DFT results

Sn3Ge3Si8 (R3m), H substituting for Ge (site 3 of 3), 1 in 9
functional: r2SCAN
substitution energy E_sub: 2.06 eV

Ni4Al (I4/m, no. 87), (001) facet, slab thickness = 5.3 Å
functional: PET-OMat-S (machine-learned potential)
surface energy: 2.30 J/m^2

Sn2Si5CGe6 (P1)
functional: r2SCAN
a-axis lattice constant: 3.905 Å
lattice constant b: 8.789 Å
unit cell dimension c: 9.555 Å

Sc6Ir5Pt (Cmmm, no. 65), neutral scandium-on-iridium antisite defect (site 3 of 3), 36-site supercell
functional: vdW-DF2
mean density of states in a window of roughly ±0.4 eV centred on EF: 0.558 states/eV per atom